Relaxed structures from a DFT study of Ga on Mg's site next to N on O's site in MgO (Fm-3m)

They can include metastable forms and reference structures, such as a clean host or a free molecule. Learned potentials proposed many of the starting structures, and made any amorphous part.

A periodic cell (GaMg79NO79, charge +2, net moment 2 μB), relaxed in HSE06:
160
Lattice="4.2019 8.4039 -8.4039 8.4039 8.4039 4.2019 8.4039 -8.4039 4.2019" pbc="T T T"
O 6.302 6.315 -6.378
Mg 4.187 6.297 -6.289
Mg 8.417 6.297 -6.289
Mg 8.404 10.516 -6.301
Mg 6.301 8.429 -6.153
O 8.395 2.104 -4.203
Mg 10.481 2.118 -4.204
O 2.106 4.202 -4.205
Mg 4.199 4.201 -4.199
O 6.3 4.211 -4.206
Mg 8.402 4.202 -4.199
O 10.501 4.202 -4.208
O 4.216 6.309 -4.211
Mg 6.301 6.291 -4.156
O 8.389 6.309 -4.214
Mg 10.506 6.301 -4.205
O 6.301 8.395 -4.175
Mg 8.413 8.406 -4.178
O 10.497 8.404 -4.214
O 8.398 10.5 -4.207
Mg 10.5 10.504 -4.205
O 10.508 12.615 -4.204
Mg 12.578 12.579 -4.203
Mg 6.326 0.002 -2.111
O 8.403 -0.001 -2.101
Mg 10.48 0.002 -2.092
O 12.641 -0.005 -2.138
O 2.101 2.083 -2.093
Mg 4.203 2.112 -2.102
O 6.297 2.096 -2.095
Mg 8.403 2.104 -2.101
O 10.509 2.096 -2.107
Mg 12.603 2.112 -2.1
O 14.705 2.084 -2.108
O 4.201 4.2 -2.098
Mg 6.302 4.2 -2.094
O 8.403 4.204 -2.101
Mg 10.504 4.2 -2.108
O 12.605 4.2 -2.104
Mg 14.704 4.215 -2.095
O 16.804 4.201 -2.101
O 6.305 6.301 -2.089
Mg 8.403 6.3 -2.101
O 10.501 6.301 -2.113
Mg 12.606 6.303 -2.111
O 14.7 6.304 -2.098
Mg 16.797 6.303 -2.102
O 8.403 8.403 -2.101
Mg 10.506 8.405 -2.116
O 12.604 8.404 -2.108
Mg 14.704 8.4 -2.105
O 16.8 8.404 -2.1
Mg 8.403 10.508 -2.101
O 10.505 10.508 -2.109
Mg 12.603 10.502 -2.105
O 14.703 10.511 -2.11
Mg 16.803 10.502 -2.099
Mg 10.501 12.606 -2.102
O 12.613 12.613 -2.11
Mg 14.705 12.579 -2.074
Mg 6.348 -2.113 0.001
O 8.415 -2.103 -0.003
Mg 10.507 -2.102 0.002
N 2.101 -0.107 0
Mg 4.351 0.025 0.001
O 6.33 -0.009 0.001
Mg 8.418 0.001 0.002
O 10.516 0 -0.007
Mg 12.594 0.002 0.028
O 4.194 2.084 0.001
Mg 6.325 2.119 0.002
O 8.411 2.104 0.001
Mg 10.507 2.1 -0.004
O 12.608 2.096 -0.002
Mg 14.704 2.119 0.023
Mg 2.101 2.177 0.001
Mg 4.207 4.215 0.002
O 6.305 4.203 0.006
Mg 8.404 4.202 -0.003
O 10.507 4.211 0.003
Mg 12.607 4.201 -0.003
O 14.7 4.203 0.003
Mg 16.8 4.2 0
Mg 6.3 6.301 0.003
O 8.417 6.309 0.012
Mg 10.505 6.291 -0.046
O 12.591 6.309 0.009
Mg 14.703 6.301 -0.002
O 16.795 6.301 0.003
Mg 18.862 6.291 -0.001
Mg 8.394 8.406 -0.024
O 10.505 8.395 -0.028
Mg 12.616 8.406 -0.028
O 14.694 8.404 0.007
Mg 16.792 8.405 -0.002
O 18.88 8.395 -0.001
Mg 20.859 8.428 -0.001
Mg 10.506 10.522 -0.023
O 12.602 10.5 0.002
Mg 14.703 10.504 0.004
Mg 10.505 8.428 1.95
Mg 6.305 -4.203 2.103
O 8.406 -4.204 2.101
Mg 10.506 -4.189 2.095
O 6.293 -2.095 2.086
Mg 8.413 -2.101 2.102
O 10.51 -2.1 2.098
Mg 12.604 -2.101 2.111
O 4.164 -0.005 2.065
Mg 6.33 0.002 2.112
O 8.41 0 2.1
Mg 10.506 -0.004 2.105
O 12.606 0 2.108
Mg 14.704 0.001 2.116
O 6.3 2.096 2.098
Mg 8.407 2.098 2.099
O 10.507 2.107 2.109
Mg 12.607 2.098 2.105
O 14.705 2.104 2.109
Mg 6.299 4.201 2.099
O 8.412 4.209 2.109
Mg 10.505 4.175 2.073
O 12.597 4.209 2.11
Mg 14.709 4.202 2.102
O 16.807 4.204 2.101
O 6.311 6.309 2.115
Mg 8.388 6.297 2.086
Mg 12.619 6.297 2.086
O 14.694 6.309 2.115
Mg 16.807 6.3 2.101
O 18.92 6.309 2.087
O 8.44 8.399 2.137
O 12.569 8.399 2.138
O 10.504 6.313 2.175
O 8.411 -6.321 4.201
Mg 8.398 -4.189 4.2
O 10.504 -4.195 4.202
O 8.4 -2.1 4.196
Mg 10.504 -2.098 4.202
O 12.608 -2.1 4.208
Mg 8.407 -0.004 4.2
O 10.504 -0.003 4.202
Mg 12.601 -0.004 4.204
O 14.713 0 4.214
O 8.412 2.107 4.199
Mg 10.504 2.067 4.202
O 12.596 2.107 4.205
Mg 14.71 2.1 4.205
O 16.813 2.096 4.207
Mg 12.632 4.175 4.203
O 14.702 4.211 4.204
Mg 16.814 4.2 4.202
O 10.504 4.27 4.202
Ga 10.503 6.227 4.201
O 8.477 6.314 4.201
O 12.53 6.315 4.202
Mg 14.678 0.002 6.292
O 14.708 2.096 6.306
Mg 16.807 2.112 6.301
O 12.596 4.209 6.294

A periodic cell (GaMg79NO79, charge +1, net moment 1 μB), relaxed in HSE06:
160
Lattice="4.2019 8.4039 -8.4039 8.4039 8.4039 4.2019 8.4039 -8.4039 4.2019" pbc="T T T"
O 8.406 4.197 -6.3
Mg 4.195 6.283 -6.283
O 6.298 6.278 -6.279
Mg 8.412 6.295 -6.295
O 8.402 8.398 -6.301
Mg 6.32 8.362 -6.24
O 8.415 2.089 -4.201
Mg 10.493 2.12 -4.203
Mg 4.201 4.201 -4.2
O 6.304 4.194 -4.195
Mg 8.405 4.202 -4.198
O 10.511 4.2 -4.201
Mg 12.599 4.231 -4.204
O 4.2 6.309 -4.204
Mg 6.305 6.287 -4.186
O 8.405 6.301 -4.199
Mg 10.504 6.307 -4.201
O 12.605 6.308 -4.201
O 6.293 8.399 -4.198
Mg 8.411 8.402 -4.196
O 10.504 8.405 -4.203
O 8.396 10.503 -4.209
Mg 10.501 10.501 -4.206
O 10.508 12.608 -4.205
Mg 12.599 12.578 -4.201
O 12.595 14.753 -4.197
Mg 6.303 0.002 -2.102
O 8.413 0.001 -2.113
Mg 10.492 0 -2.083
O 12.594 -0.004 -2.147
O 2.095 2.127 -2.125
Mg 4.21 2.11 -2.109
O 6.306 2.1 -2.101
Mg 8.404 2.104 -2.098
O 10.51 2.098 -2.104
Mg 12.606 2.11 -2.093
O 14.699 2.067 -2.138
O 4.202 4.207 -2.101
Mg 6.305 4.201 -2.098
O 8.408 4.202 -2.099
Mg 10.504 4.206 -2.098
O 12.608 4.195 -2.109
Mg 14.706 4.209 -2.104
O 6.304 6.303 -2.097
Mg 8.406 6.302 -2.101
O 10.505 6.304 -2.099
Mg 12.605 6.308 -2.1
O 14.706 6.304 -2.099
O 8.401 8.405 -2.105
Mg 10.506 8.406 -2.107
O 12.604 8.405 -2.1
Mg 14.704 8.404 -2.102
O 16.817 8.404 -2.089
Mg 8.4 10.508 -2.107
O 10.501 10.507 -2.106
Mg 12.604 10.502 -2.102
O 14.708 10.502 -2.098
Mg 10.499 12.605 -2.103
O 12.603 12.607 -2.108
Mg 14.709 12.59 -2.085
Mg 6.305 -2.102 0
O 8.403 -2.098 -0.002
Mg 10.5 -2.1 0
Ga 0.01 0 -0.001
N 2.003 0.001 0
Mg 4.223 0.001 0
O 6.304 0.001 -0.003
Mg 8.402 0.001 0.002
O 10.511 0.001 -0.003
Mg 12.599 -0.002 0.026
O 4.199 2.105 -0.007
Mg 6.307 2.103 -0.001
O 8.407 2.102 0
Mg 10.503 2.104 0.003
O 12.608 2.094 -0.008
Mg 14.706 2.099 0.003
Mg 2.118 2.169 -0.043
Mg 4.21 4.212 -0.002
O 6.307 4.205 0.003
Mg 8.405 4.202 0.001
O 10.506 4.209 0.008
Mg 12.605 4.205 0.002
O 14.703 4.197 -0.009
Mg 16.803 4.198 -0.004
Mg 6.303 6.302 0
O 8.408 6.313 0.009
Mg 10.506 6.307 -0.004
O 12.599 6.305 0.004
Mg 14.702 6.303 0
O 16.814 6.313 -0.001
Mg 18.895 6.285 0
Mg 8.398 8.407 -0.026
O 10.495 8.411 -0.005
Mg 12.612 8.407 -0.008
O 14.705 8.404 0
Mg 16.783 8.404 0
O 19.003 8.405 0
Mg 10.504 10.521 -0.017
O 12.604 10.507 -0.004
Mg 14.706 10.504 0.002
Mg 10.521 8.448 2.037
Mg 6.301 -4.198 2.099
O 8.401 -4.202 2.105
Mg 10.505 -4.185 2.085
O 6.304 -2.101 2.102
Mg 8.402 -2.095 2.1
O 10.504 -2.097 2.1
Mg 12.605 -2.1 2.105
Mg 6.306 -0.001 2.103
O 8.405 0.001 2.1
Mg 10.502 0.001 2.105
O 12.606 0 2.105
Mg 14.705 -0.001 2.103
Mg 4.201 2.096 2.094
O 6.302 2.101 2.098
Mg 8.404 2.098 2.1
O 10.506 2.102 2.101
Mg 12.605 2.102 2.104
O 14.704 2.101 2.099
Mg 6.301 4.199 2.099
O 8.408 4.21 2.11
Mg 10.506 4.197 2.104
O 12.6 4.205 2.103
Mg 14.704 4.203 2.099
O 16.805 4.203 2.095
O 6.307 6.307 2.106
Mg 8.404 6.295 2.093
O 10.498 6.339 2.138
Mg 12.604 6.309 2.106
O 14.705 6.305 2.099
Mg 16.804 6.302 2.101
O 18.91 6.307 2.095
O 8.392 8.41 2.146
O 12.603 8.411 2.098
O 8.394 -6.348 4.197
O 10.496 -4.195 4.197
Mg 10.504 -2.093 4.201
O 12.606 -2.098 4.205
Mg 8.403 0.001 4.202
O 10.507 0.001 4.205
Mg 12.604 0 4.201
O 14.712 0.001 4.205
O 8.403 2.098 4.201
Mg 10.505 2.095 4.204
O 12.607 2.1 4.204
Mg 14.704 2.104 4.197
O 16.804 2.097 4.201
O 10.497 4.196 4.208
Mg 12.614 4.194 4.204
O 14.707 4.202 4.201
Mg 16.804 4.208 4.196
O 18.906 4.21 4.193
Mg 10.522 6.236 4.245
O 12.603 6.301 4.208
O 12.6 -4.204 6.3
Mg 12.603 -2.101 6.302
Mg 14.694 0.002 6.284
Mg 12.606 2.101 6.302
O 14.71 2.099 6.306
Mg 16.801 2.123 6.281

A periodic cell (GaMg79NO79), relaxed in HSE06:
160
Lattice="4.2019 8.4039 -8.4039 8.4039 8.4039 4.2019 8.4039 -8.4039 4.2019" pbc="T T T"
O 8.405 4.201 -6.3
Mg 4.201 6.306 -6.303
O 6.302 6.29 -6.286
Mg 8.403 6.306 -6.302
Mg 6.302 8.391 -6.317
O 8.43 8.408 -6.276
Mg 8.415 10.501 -6.291
O 8.402 2.101 -4.202
Mg 10.491 2.1 -4.203
Mg 4.203 4.204 -4.205
O 6.302 4.199 -4.199
Mg 8.401 4.204 -4.203
O 10.504 4.2 -4.201
Mg 12.596 4.201 -4.202
O 4.197 6.301 -4.197
Mg 6.302 6.303 -4.203
O 8.405 6.301 -4.197
Mg 10.503 6.303 -4.201
O 6.301 8.41 -4.204
Mg 8.406 8.402 -4.201
O 10.513 8.403 -4.195
Mg 12.606 8.406 -4.2
O 8.401 10.507 -4.201
Mg 10.507 10.505 -4.2
O 10.501 12.603 -4.202
O 12.589 14.694 -4.203
O 8.403 0.001 -2.101
Mg 10.503 -0.002 -2.099
O 12.578 0.004 -2.075
O 2.1 2.13 -2.087
Mg 4.213 2.097 -2.113
O 6.304 2.103 -2.098
Mg 8.403 2.101 -2.101
O 10.503 2.103 -2.104
Mg 12.593 2.097 -2.089
O 14.706 2.13 -2.115
O 4.201 4.201 -2.101
Mg 6.304 4.203 -2.103
O 8.403 4.201 -2.101
Mg 10.502 4.203 -2.099
O 12.606 4.201 -2.101
Mg 14.706 4.201 -2.092
O 6.3 6.303 -2.101
Mg 8.403 6.303 -2.101
O 10.506 6.303 -2.101
Mg 12.605 6.3 -2.099
O 14.708 6.291 -2.114
Mg 6.3 8.403 -2.102
O 8.403 8.405 -2.101
Mg 10.506 8.403 -2.1
O 12.609 8.402 -2.102
Mg 14.708 8.406 -2.102
Mg 8.403 10.505 -2.101
O 10.505 10.505 -2.103
Mg 12.607 10.507 -2.103
O 14.706 10.506 -2.102
Mg 10.505 12.608 -2.103
O 12.603 12.605 -2.099
Mg 14.706 12.612 -2.105
Mg 6.301 -2.101 0
O 8.403 -2.101 0.002
Mg 10.503 -2.101 -0.001
Mg 4.187 -0.013 0
O 6.301 0.006 0.001
Mg 8.402 -0.001 0.002
O 10.497 -0.001 0.009
Mg 12.602 -0.002 0.001
N 2.1 0.08 0
Ga 2.1 1.993 0
O 4.187 2.13 0
Mg 6.315 2.1 0
O 8.405 2.101 0
Mg 10.502 2.102 0.003
O 12.607 2.103 0.002
Mg 14.706 2.1 0.013
Mg 4.211 4.201 0
O 6.303 4.2 -0.001
Mg 8.406 4.204 0.001
O 10.505 4.199 -0.003
Mg 12.603 4.204 0.003
O 14.707 4.2 0
Mg 16.809 4.203 0.002
Mg 6.303 6.303 -0.001
O 8.402 6.301 -0.005
Mg 10.505 6.303 0.001
O 12.61 6.301 -0.005
Mg 14.707 6.303 0.001
O 16.807 6.303 -0.002
Mg 18.909 6.303 -0.001
Mg 8.401 8.402 -0.001
O 10.505 8.41 0.002
Mg 12.609 8.402 -0.001
O 14.713 8.403 -0.009
Mg 16.808 8.403 -0.002
O 18.91 8.41 -0.001
Mg 10.505 10.504 -0.013
O 12.603 10.507 -0.002
Mg 14.708 10.505 -0.003
O 10.503 12.604 -0.001
Mg 6.299 -4.2 2.099
O 8.403 -4.203 2.101
Mg 10.504 -4.203 2.092
O 6.307 -2.103 2.105
Mg 8.401 -2.103 2.1
O 10.503 -2.113 2.114
Mg 12.606 -2.103 2.099
Mg 6.303 -0.002 2.104
O 8.404 -0.002 2.105
Mg 10.502 0.002 2.102
O 12.601 -0.002 2.101
O 6.304 2.103 2.099
Mg 8.405 2.103 2.103
O 10.504 2.102 2.102
Mg 12.603 2.103 2.103
O 14.706 2.101 2.102
O 4.201 4.201 2.101
Mg 6.305 4.204 2.103
O 8.402 4.201 2.098
Mg 10.504 4.208 2.105
O 12.608 4.201 2.099
Mg 14.705 4.204 2.103
O 16.807 4.201 2.101
O 6.297 6.301 2.097
Mg 8.404 6.306 2.1
O 10.505 6.29 2.084
Mg 12.606 6.306 2.101
O 14.711 6.301 2.099
Mg 16.807 6.303 2.101
O 18.903 6.301 2.103
O 8.377 8.408 2.074
Mg 10.505 8.391 2.115
O 12.632 8.408 2.075
Mg 14.707 8.402 2.099
O 8.417 -6.274 4.202
O 10.504 -4.31 4.202
O 8.416 -2.113 4.203
Mg 10.504 -2.087 4.202
O 12.592 -2.113 4.2
O 10.504 0 4.202
Mg 12.604 0.002 4.2
O 14.697 -0.001 4.195
O 8.404 2.102 4.202
Mg 10.504 2.107 4.202
O 12.604 2.102 4.202
Mg 14.703 2.102 4.2
O 16.81 2.103 4.201
Mg 8.407 4.208 4.202
O 10.504 4.207 4.202
Mg 12.601 4.208 4.202
O 14.709 4.199 4.202
Mg 16.805 4.203 4.2
O 12.622 6.29 4.203
Mg 10.504 6.35 4.202
Mg 8.417 8.391 4.202
Mg 12.607 -2.103 6.303
O 12.605 -0.002 6.299
Mg 14.705 -0.002 6.299
Mg 12.603 2.103 6.301
O 14.705 2.103 6.305
Mg 16.795 2.097 6.291

A periodic cell (GaMg79NO79, charge +2, net moment 2 μB), relaxed in DD-r2SCAN (33.3% exact exchange):
160
Lattice="4.1658 8.3316 -8.3316 8.3316 8.3316 4.1658 8.3316 -8.3316 4.1658" pbc="T T T"
O 6.248 6.262 -6.328
Mg 4.151 6.245 -6.233
Mg 8.346 6.245 -6.234
Mg 8.332 10.426 -6.246
Mg 6.247 8.358 -6.09
O 8.323 2.087 -4.166
Mg 10.391 2.102 -4.167
O 2.088 4.168 -4.168
Mg 4.163 4.166 -4.162
O 6.246 4.176 -4.169
Mg 8.33 4.167 -4.162
O 10.411 4.168 -4.171
Mg 12.49 4.18 -4.167
Mg 10.416 6.248 -4.168
O 4.18 6.255 -4.175
O 8.316 6.256 -4.177
O 10.407 8.332 -4.176
O 8.325 10.41 -4.17
Mg 10.41 10.414 -4.168
O 10.417 12.507 -4.168
Mg 12.468 12.47 -4.166
Mg 6.247 6.237 -4.121
O 6.247 8.324 -4.135
Mg 8.342 8.335 -4.143
Mg 6.271 0.003 -2.093
O 8.331 0 -2.082
Mg 10.391 0.003 -2.072
O 12.534 -0.004 -2.12
O 2.083 2.066 -2.074
Mg 4.167 2.094 -2.083
O 6.243 2.079 -2.077
Mg 8.331 2.087 -2.082
O 10.419 2.079 -2.088
Mg 12.495 2.094 -2.082
O 14.579 2.066 -2.09
O 4.165 4.165 -2.08
Mg 6.248 4.165 -2.075
O 8.331 4.168 -2.082
Mg 10.413 4.165 -2.089
O 12.497 4.165 -2.085
Mg 14.578 4.18 -2.076
O 16.66 4.165 -2.083
O 6.251 6.247 -2.071
Mg 8.331 6.248 -2.082
O 10.411 6.247 -2.094
Mg 12.497 6.25 -2.092
Mg 16.653 6.25 -2.083
O 14.574 6.251 -2.079
O 8.331 8.332 -2.082
Mg 10.416 8.334 -2.098
O 12.496 8.333 -2.089
Mg 14.578 8.329 -2.086
O 16.656 8.333 -2.081
Mg 8.331 10.418 -2.082
O 10.415 10.419 -2.09
Mg 12.495 10.412 -2.086
O 14.576 10.421 -2.09
Mg 16.659 10.412 -2.08
Mg 10.411 12.498 -2.083
O 12.505 12.506 -2.092
Mg 14.579 12.47 -2.054
Mg 6.293 -2.094 0.002
O 8.343 -2.084 -0.002
Mg 10.417 -2.083 0.002
N 2.082 -0.099 0.001
Mg 4.323 0.026 0.001
O 6.278 -0.008 0.002
Mg 8.346 0.002 0.003
O 10.425 0.001 -0.006
Mg 12.485 0.003 0.027
O 4.157 2.066 0.002
Mg 6.271 2.102 0.002
O 8.339 2.087 0.002
Mg 10.416 2.083 -0.003
O 12.5 2.079 -0.001
Mg 14.578 2.102 0.024
Mg 2.082 2.169 0.001
Mg 4.172 4.18 0.003
O 6.251 4.168 0.007
Mg 8.332 4.167 -0.002
O 10.416 4.176 0.004
Mg 12.498 4.166 -0.003
O 14.574 4.168 0.004
Mg 16.656 4.165 0.001
Mg 6.246 6.248 0.003
Mg 10.415 6.237 -0.044
Mg 14.577 6.248 -0.001
O 16.651 6.247 0.003
Mg 18.701 6.237 -0.001
O 8.345 6.256 0.013
O 12.482 6.255 0.01
Mg 8.32 8.335 -0.022
O 10.415 8.324 -0.029
Mg 12.509 8.334 -0.026
O 14.569 8.332 0.007
Mg 16.647 8.334 -0.002
O 18.715 8.324 -0.001
Mg 20.671 8.357 0
Mg 10.415 10.434 -0.023
O 12.494 10.411 0.002
Mg 14.577 10.414 0.004
Mg 10.415 8.357 1.926
O 4.128 -0.004 2.046
Mg 6.251 -4.166 2.085
O 8.334 -4.166 2.084
Mg 10.416 -4.152 2.077
O 6.239 -2.076 2.069
Mg 8.341 -2.082 2.084
O 10.42 -2.081 2.08
Mg 12.496 -2.082 2.093
Mg 6.275 0.003 2.095
O 8.338 0.001 2.083
Mg 10.415 -0.003 2.087
O 12.498 0.001 2.09
Mg 14.577 0.002 2.099
O 6.246 2.079 2.081
Mg 8.334 2.08 2.081
O 10.417 2.089 2.091
Mg 12.499 2.08 2.087
O 14.579 2.087 2.092
Mg 10.415 4.138 2.055
Mg 6.245 4.166 2.082
O 8.34 4.174 2.092
O 12.488 4.174 2.093
Mg 14.582 4.167 2.085
O 16.662 4.168 2.084
Mg 8.316 6.245 2.069
Mg 12.511 6.245 2.069
Mg 16.662 6.248 2.083
O 6.257 6.255 2.098
O 14.567 6.256 2.098
O 18.757 6.256 2.069
O 8.369 8.327 2.121
O 12.46 8.327 2.121
O 10.414 6.262 2.163
O 8.339 -6.266 4.165
O 10.414 -4.155 4.166
O 8.327 -2.081 4.16
Mg 10.414 -2.078 4.166
O 12.5 -2.081 4.172
Mg 8.335 -0.003 4.165
O 10.414 -0.002 4.166
Mg 12.493 -0.003 4.168
O 14.586 0.001 4.177
O 8.339 2.089 4.163
Mg 10.414 2.053 4.166
O 12.489 2.09 4.169
Mg 14.583 2.083 4.169
O 16.668 2.079 4.171
Mg 12.525 4.138 4.167
O 10.414 4.229 4.166
O 14.576 4.176 4.169
Mg 16.669 4.165 4.166
Ga 10.413 6.16 4.166
O 8.411 6.262 4.166
O 12.416 6.262 4.167
Mg 14.553 0.003 6.237
Mg 16.662 2.094 6.248
O 12.487 4.174 6.24
O 14.581 2.079 6.252

A periodic cell (GaMg79NO79, charge +1, net moment 1 μB), relaxed in DD-r2SCAN (33.3% exact exchange):
160
Lattice="4.1658 8.3316 -8.3316 8.3316 8.3316 4.1658 8.3316 -8.3316 4.1658" pbc="T T T"
O 8.334 4.161 -6.245
Mg 4.16 6.228 -6.229
O 6.244 6.225 -6.225
Mg 8.34 6.241 -6.24
Mg 6.266 8.29 -6.183
O 8.33 8.325 -6.246
O 8.342 2.071 -4.164
Mg 10.402 2.102 -4.166
Mg 4.166 4.164 -4.164
O 6.25 4.158 -4.158
Mg 8.333 4.165 -4.162
O 10.421 4.163 -4.164
Mg 12.491 4.191 -4.167
O 8.333 6.246 -4.162
O 4.164 6.254 -4.167
Mg 10.415 6.252 -4.164
O 12.497 6.252 -4.165
O 6.24 8.326 -4.161
Mg 8.339 8.329 -4.159
O 10.414 8.331 -4.166
O 8.325 10.412 -4.172
Mg 10.411 10.41 -4.169
O 10.418 12.499 -4.168
Mg 12.491 12.472 -4.164
O 12.487 14.63 -4.161
Mg 6.251 6.233 -4.149
Mg 6.25 0.001 -2.084
O 8.341 0 -2.093
Mg 10.401 0 -2.064
O 12.486 -0.005 -2.132
O 14.573 2.049 -2.118
O 2.077 2.107 -2.106
Mg 4.174 2.091 -2.09
O 6.252 2.082 -2.082
Mg 8.332 2.085 -2.079
O 10.42 2.079 -2.086
Mg 12.498 2.092 -2.074
O 4.166 4.17 -2.083
Mg 6.252 4.164 -2.079
O 8.336 4.165 -2.08
Mg 10.414 4.169 -2.079
O 12.5 4.158 -2.09
Mg 14.581 4.17 -2.084
O 6.25 6.248 -2.078
Mg 8.334 6.247 -2.082
O 10.415 6.249 -2.08
O 14.58 6.249 -2.081
Mg 12.497 6.252 -2.082
Mg 6.247 8.33 -2.081
O 8.33 8.332 -2.086
Mg 10.416 8.333 -2.088
O 12.496 8.332 -2.082
Mg 14.579 8.331 -2.083
O 16.673 8.331 -2.071
Mg 8.328 10.416 -2.088
O 10.411 10.416 -2.087
Mg 12.497 10.411 -2.084
O 14.582 10.411 -2.08
Mg 10.409 12.496 -2.085
O 12.495 12.499 -2.089
Mg 14.583 12.481 -2.067
Mg 6.251 -2.085 0.001
O 8.332 -2.081 -0.002
Mg 10.41 -2.082 0.001
Ga 0.004 0 0
N 1.988 0 0
Mg 4.19 0 0
O 6.251 0 -0.002
Mg 8.33 0 0.003
O 10.42 0.001 -0.003
Mg 12.491 -0.002 0.024
O 4.164 2.086 -0.006
Mg 6.253 2.085 0
O 8.335 2.084 0.001
Mg 10.413 2.085 0.004
O 12.5 2.075 -0.008
Mg 14.58 2.081 0.003
Mg 2.101 2.151 -0.041
Mg 4.174 4.175 -0.001
O 6.253 4.168 0.003
Mg 8.333 4.166 0.002
O 10.416 4.172 0.007
Mg 12.497 4.168 0.003
O 14.578 4.161 -0.007
Mg 16.659 4.162 -0.003
Mg 6.249 6.247 0
Mg 14.576 6.248 0.001
Mg 18.732 6.229 0
O 8.336 6.258 0.01
Mg 10.417 6.251 -0.002
O 12.492 6.25 0.004
O 16.67 6.258 0
Mg 8.326 8.334 -0.023
O 10.406 8.338 -0.004
Mg 12.504 8.334 -0.008
O 14.58 8.331 0.001
Mg 16.642 8.331 0
O 18.838 8.332 0
Mg 10.415 10.43 -0.016
O 12.496 10.416 -0.003
Mg 14.58 10.412 0.003
Mg 10.432 8.373 2.018
Mg 6.247 -4.163 2.081
O 8.33 -4.167 2.088
Mg 10.415 -4.149 2.068
O 6.25 -2.084 2.084
Mg 8.33 -2.078 2.082
O 10.414 -2.08 2.082
Mg 12.497 -2.082 2.087
Mg 6.252 -0.001 2.086
O 8.333 0 2.082
Mg 10.412 0.001 2.087
O 12.498 0 2.087
Mg 4.165 2.077 2.077
O 6.248 2.083 2.081
Mg 8.332 2.079 2.083
O 10.416 2.083 2.084
Mg 12.497 2.083 2.086
O 14.578 2.082 2.081
Mg 6.247 4.162 2.081
O 8.336 4.174 2.093
Mg 10.417 4.161 2.086
O 12.493 4.168 2.085
Mg 14.578 4.166 2.082
O 16.661 4.166 2.078
Mg 8.333 6.24 2.075
O 14.579 6.25 2.082
Mg 16.66 6.246 2.084
O 6.253 6.253 2.089
O 10.408 6.283 2.119
Mg 12.497 6.254 2.088
O 18.748 6.253 2.078
O 8.32 8.337 2.133
O 12.495 8.338 2.08
O 8.322 -6.299 4.161
O 10.406 -4.159 4.161
Mg 10.414 -2.076 4.166
O 12.498 -2.081 4.169
Mg 8.331 0 4.166
O 10.417 0 4.169
Mg 12.496 0 4.165
O 14.586 0 4.17
O 8.331 2.08 4.166
Mg 10.415 2.076 4.168
O 12.499 2.081 4.168
Mg 14.578 2.085 4.162
O 16.66 2.078 4.166
O 10.407 4.159 4.172
Mg 12.506 4.157 4.168
O 14.582 4.164 4.166
Mg 16.66 4.17 4.161
O 18.744 4.173 4.158
Mg 10.433 6.18 4.208
O 12.495 6.245 4.172
O 12.493 -4.168 6.247
Mg 12.495 -2.084 6.248
Mg 14.567 0.001 6.23
Mg 12.497 2.083 6.248
Mg 16.657 2.104 6.228
O 14.584 2.08 6.252
